crystal, symmetry, case, method, remark, result
InSbO2 (10-11) surface, P63/mmc, -, r2SCAN, -, adsorption energy of whole H2 in r2SCAN -0.07 eV
Ta2Fe3Ga, P63/mmc, -, r2SCAN, -, calculated band gap 0.00 eV
Sm5Si3C, P63/mcm, -, r2SCAN, -, density 6.53 g/cm³; energy above competing phases 65 meV/atom; states at Fermi level 0.85 per eV per atom
Zr8CO3, C2/m, interstitial S, r2SCAN, with the framework broken, binding energy of one added S atom 2.12 eV